First-principles data

Task: estimate the MACE-MPA-0 (machine-learned potential) result for IrZnIn2 (P6_3/mmc).
Answer: volume per atom 19 Å³/atom

Task: estimate the PET-MAD-S 1.6 (machine-learned potential) result for Zn substituting for Ga in CoGaSn (F-43m) (1 in 8).
Answer: energy of substitution 0.4 eV

Task: estimate the PET-OMAD-S (machine-learned potential) result for La4AsPTe2 (Pmm2).
Answer: B_0 62 GPa

Q: What does PBEsol give for Ag3InP2O8 (C2/m)?
A: The volume per atom is 13 Å³/atom.

Task: estimate the GW (G0W0 from r2SCAN) result for RbInSeS (P2/m).
Answer: calculated E_gap 2.5 eV

Q: What does r2SCAN+D3(BJ)-ATM give for the neutral hydrogen interstitial (H_i) in InGaBP3 (Cm) (36-site supercell, all Δμ = 0 relative to the elemental phases)?
A: The E_f is 0.6 eV.

Q: What does PET-OMAD-S (machine-learned potential) give for Hf4C2AsSe (P-6m2)?
A: The C44 is 146.3 GPa, the ν_VRH is 0.227, the longitudinal acoustic velocity (polycrystalline average) is 5.127 km/s, the transverse wave speed c_T in a polycrystalline solid is 3.045 km/s and the θ_D from elastic constants is 403.1 K.

Task: estimate the PBEsol result for an Y3Pt(100) slab (Pnma) (film thickness 7.0 Å).
Answer: workfunction 2.5 eV

Q: What does HSE12s give for a SrMgPd4Sn2(11-20) slab (R-3m) (film thickness 4.5 Å) (remark: doubtful)?
A: The density of states N(E) averaged over approximately E_F ± 0.2 eV is 0.408 states/eV per atom.

Task: estimate the r2SCAN result for Co2Pt2Ni7 (C2/m).
Answer: formation energy from the elements 0.0 eV atom⁻¹

Q: What does PET-OMat-S (machine-learned potential) give for Mn2FeAs (F-43m)?
A: The volume per atom is 12 Å³/atom.

Q: What does r2SCAN give for a Fe4ZnGa(100) slab (C2/m) (film thickness 14.0 Å)?
A: The workfunction is 3.8 eV.